Pbam PbZrO3(001) on I-42d CdGeAs2(100) by r²SCAN+rVV10 with HSE06 band edges => valence-band offset (PbZrO3 minus CdGeAs2) -1.92 eV, conduction-band offset (PbZrO3 minus CdGeAs2) 1.16 eV